compound & space group & case & functional & remark & result \\
\hline
U2O2Te (101) surface & I4/mmm & 3.7 Å slab & PBEsol & doubtful & D(E) averaged from about 0.2 eV below to about 0.2 eV above EF 2.055 states/eV per atom; spin polarisation of the electronic states near the Fermi level 97.13 % \\
SnPb2Ge2Si & Cm & - & SevenNet-l3i5 (machine-learned potential) & doubtful: it relaxed to a cell whose proportions differ from the given one's by over 8% & polycrystalline transverse sound velocity 1.299 km/s; elastic Debye temperature θD 139.6 K \\
AuSnAs (100) surface & C2 & 16.7 Å slab & HISS & doubtful & workfunction 5.16 eV \\
Ca2PdIn & P4/mmm & - & PBEsol & without LO-TO splitting & top zone-centre optical mode 213 cm⁻¹ \\
CaLaNi4Ge2 (11-20) surface & P-6m2 & 8.1 Å slab & r2SCAN & - & E_surf 1.39 J/m^2 \\
TiTa2Ru5Al2 & P4/mmm & iron atom occupying a ruthenium lattice site (next to 8 Al), Fe doping level: 4% & PBEsol & - & D(E) averaged from about 0.4 eV below to about 0.4 eV above EF 0.452 states/eV per atom \\
ZnCoTe2O6 & P21/c & - & r2SCAN+rVV10 & - & magnetic moment 0.30 μ_B/atom \\
Ir4Ni & C2/m & - & HSE06 & - & D(E) averaged from about 0.4 eV below to about 0.4 eV above EF 0.871 states/eV per atom \\
h-W2N3 & - & boron atom occupying a nitrogen lattice site (3-fold site), 1 out of 24 & rVV10 & - & D(E) averaged from about 0.4 eV below to about 0.4 eV above EF 0.248 states/eV per atom \\
Sr2Ag2In & C2/c & (010) surface, 9.1 Å film & PET-MAD-S 1.6 (machine-learned potential) & - & E_surf 0.74 J/m^2 \\
MgLa2Si2 & P4/mbm & Ba substituting for La, 1 in 12 & BEEF-vdW & - & D(E) averaged from about 0.4 eV below to about 0.4 eV above EF 0.467 states/eV per atom \\
AgSe2NbO7 & Cmcm & Ga substituting for Se, 1 in 8 & r2SCAN+D3(BJ) & - & lattice parameter a 10.87 Å; lattice constant b 7.455 Å; unit-cell edge length c 7.298 Å; ⟨dNN⟩ (dopant site, 3-fold coordination) 1.860 Å; relative variation of the volume per atom -2.930 % \\
In8P7As & Pmmm & Sn substituting for In (site 1 of 4), 1 in 16 & r2SCAN & - & D(E) averaged from about 0.4 eV below to about 0.4 eV above EF 0.430 states/eV per atom \\
Sc2SiO5 & I41/amd & - & MGGAC & - & hole eff. mass (directional harmonic avg.) 1.769 m_0 \\
ScRh2NiB & P4/mmm & neutral missing scandium atom, supercell of 30 atoms & r2SCAN & - & D(E) averaged from about 0.4 eV below to about 0.4 eV above EF 0.594 states/eV per atom \\
Li2BaSiSSe3 & Cm & tellurium atom occupying a sulfur lattice site, 1 out of 8 & evGW0@PBEsol & - & theoretical largest gap near EF 3.300 eV; theoretical electronic gap between occupied and empty levels 3.300 eV \\